Computed values

trigonal RbTlCeCl6 (space group P-31c, #163) was studied in r²SCAN+rVV10, where its E_form equals -2.06 eV per atom. Within r²SCAN+U, trigonal CeCrSbO6 (space group P-31c, #163) is found to have an E_form of -2.55 eV per atom. monoclinic In2SnBi2 (space group C2/m, #12) was studied in r²SCAN+rVV10, where its E_form equals 0.09 eV per atom. Rb2VOF4 (space group Pna21) was studied in r²SCAN+U, where its E_form equals -3.04 eV per atom. triclinic C11H8BrN3O (space group P-1, #2) was studied in r²SCAN+rVV10, where its E_form equals -0.06 eV per atom. Within r²SCAN+rVV10, SrPuCl4 (space group C2/c) is found to have an E_form of -2.64 eV per atom. Within r²SCAN+rVV10, triclinic C16H12BrNO (space group P-1, #2) is found to have an E_form of -0.08 eV per atom. Within DFT-r2SCAN, HgCd3F8 (space group Pm-3m) is found to have an E_form of -2.27 eV per atom. Within DFT-r2SCAN, tetragonal ScNb2Ga4 (space group I4/mmm, #139) is found to have an E_form of -0.50 eV per atom. Rb2TbSbTe4 (space group P2/m) was studied in r²SCAN+rVV10, where its E_form equals -1.13 eV per atom. Within DFT-r2SCAN, tetragonal Hf2Pt9Sb (space group P4/mmm, #123) is found to have an E_form of -0.81 eV per atom. monoclinic C7H4FO5PZn2 (space group P21/c, #14) was studied in r²SCAN+rVV10, where its E_form equals -0.94 eV per atom. cubic Cr2Rh (space group Fd-3m, #227) was studied in DFT-r2SCAN, where its E_form equals 0.15 eV per atom. PaHTe (space group P-6m2) was studied in DFT-r2SCAN, where its E_form equals -0.84 eV per atom. monoclinic V2RuPt (space group C2/m, #12) was studied in DFT-r2SCAN, where its E_form equals -0.46 eV per atom. NaMoF4 (space group P21/c) was studied in r²SCAN+U, where its E_form equals -2.89 eV per atom.